compound  space group  theory  birefringence at 589 nm, if that lies below the direct gap  refractive index at 589 nm, if that lies below the direct gap
CaHg(CO3)2  R-3  r2SCAN with independent particles and HSE06's gap, at 589 nm  0.223  1.80
PaTaO5  Pbcm  r2SCAN with independent particles and HSE06's gap, at 589 nm  0.112  2.13
Bi2Si3O9  P6_3/m  r2SCAN with independent particles and HSE06's gap, at 589 nm  0.041  1.83
MnIn2F6  Imma  r2SCAN+rVV10 with independent particles and HSE06's gap, at 589 nm  0.064  1.60
Cu3Mo2O9  Pnma  r2SCAN+U with independent particles and r2SCAN+U's gap, at 589 nm  0.121  2.39
O-form P2O5  -  r2SCAN with independent particles and HSE06's gap, at 589 nm  0.048  1.58
InAl2N3  Cmc2_1  r2SCAN with independent particles and HSE06's gap, at 589 nm  0.033  2.21
ilmenite-type MnGeO3  -  r2SCAN with independent particles and HSE06's gap, at 589 nm  0.022  1.98
InAlS3  P61  r2SCAN+rVV10 with independent particles and HSE06's gap, at 589 nm  0.003  2.40
YScO2(O2)  Cm  r2SCAN with independent particles and HSE06's gap, at 589 nm  0.148  1.99